Calculated properties

r2SCAN run on Zr2Co3Zn (R-3m, rhombohedral) finished: mean spins with what they induce (Co) = 1.23 μB